LAK on r2SCAN geometries run on amorphous phase of InGaZnO4 (270 K/ps quench), O atom (bonded to 2 Ga and 1 Zn; 2.54 Å from the defect) at an O vacancy holding one H (charge +1; as H on metal; the missing O was bonded to 1 In, 1 Ga and 1 Zn; nearest metals Ga at 2.0 Å, In at 2.1 Å, Zn at 2.7 Å, In at 3.1 Å and Ga at 3.4 Å) (remark: such values missed their lab check; a learned potential made the glass) finished: ¹⁷O quadrupolar coupling constant C_Q = 5.52 MHz
r2SCAN run on Ga2O3 with an amorphous structure, O atom (bonded to 3 Ga; 2.99 Å from the defect) at an O vacancy (charge 0; the missing O was bonded to 3 Ga; nearest metals Ga at 1.3 Å, Ga at 1.7 Å, Ga at 2.4 Å, Ga at 3.3 Å and Ga at 3.7 Å) (remark: such values missed their lab check; a learned potential made the glass) finished: ¹⁷O quadrupolar coupling constant C_Q = 4.42 MHz, EFG asymmetry parameter η = 0.70